Simulation summary

| Formula | Space group | System | Functional | Remark | Result |
|---|---|---|---|---|---|
| orthorhombic Ba2CrO4 | Pnma, #62 | (001) surface, Ba-terminated, with 2 O beneath | r2SCAN+U | - | filled surface states above valence top 0.23 eV; tensile surface stress averaged over directions 0.4 N/m |
| beta-Li3PO4 | Pmn21 | Cl on O's site, site 4b at 0.21 0.69 0.4 | r2SCAN with HSE06 band edges | - | unpaired electrons (charge +1) 0.00; unpaired electrons (charge 0) 1; unpaired electrons (charge -1) 0.00 |
| orthorhombic WFe2P12 | Pbcn, #60 | dilute solid solution of manganese | r2SCAN | it replaces Fe; with a chemical potential of -1.81 eV for the replaced atom | heat of solution from its element -1.26 eV |
| orthorhombic CaSiN2 | Pbca, #61 | point defect Vac_N, 8c site (0.2, 0.57, 0.41) | r2SCAN with HSE06 band edges | further charges may be stable | unpaired electrons (charge +3) 0.00; unpaired electrons (charge +1) 0.00; unpaired electrons (charge 0) 1; unpaired electrons (charge -1) 0.00 |
| CdZn4Se5 | I-4m2 | N on Se's site, site 4f at 0 0.5 0.65 | HSE06 | - | transition level above valence band (0/-1) 0.08 eV; transition level below conduction band (0/-1) 2.03 eV |
| triclinic Ag2BiS3 | P-1, #2 | (-121) surface, terminated by 3 S, with Ag4Bi2 beneath | r2SCAN | - | surface energy 0.35 J/m² |
| monoclinic Ba2ZnAsN | P2_1/m, #11 | (001) surface, Ba-terminated, with As beneath | r2SCAN+rVV10 | - | tensile surface stress averaged over directions 0.5 N/m |
| tetragonal Cd2SnSiP4 | I-4, #82 | point defect In_Cd, 2a (0, 0, 0) | HSE06 | - | transition level above valence band (+1/0) 1.94 eV; transition level below conduction band (+1/0) 0.01 eV |
| half-Heusler ScAuSn | F-43m, #216 | point defect Au_i, under the most favorable growth conditions for the defect | r2SCAN with HSE06 band edges | - | formation energy with Fermi level in mid gap 1.20 eV |
| Gd2Mo0.5Ti1.5O7 | I4_1/a, #88 | randomly substituted solid solution | r2SCAN+U | - | volume 12.2 Å³ per atom |
| monoclinic HfZrO4 | P2_1, #4 | point defect F_O, 2a (0.43, 0.14, 0.37) | r2SCAN with HSE06 band edges | - | zero phonon line (hole capture at charge 0) 4.94 eV; relaxation energy (hole capture at charge 0) 0.79 eV; mean phonon energy (hole capture at charge 0) 70 meV; lower bound on the Huang Rhys factor (hole capture at charge 0) 11.4; classical barrier to nonradiative capture (hole capture at charge 0) 5.42 eV; emission peak if radiative (hole capture at charge 0) 4.15 eV |
| Er2NiAs2 | P63/mmc | (10-14) surface, ending in As over Er | r2SCAN | - | surface energy 1.22 J/m² |